Computed values

compound	space group	system	theory	distance from V to N (the 3 nearest N) [Å]	stretching force constant between V and N (the 3 nearest N) [eV/Å²]	distance from V to N (the 4th nearest N) [Å]	stretching force constant between V and N (the 4th nearest N) [eV/Å²]
wurtzite AlN	P63mc	V on Al's site, neutral, 2 unpaired electrons	HSE06	1.96	10.0	2.01	7.6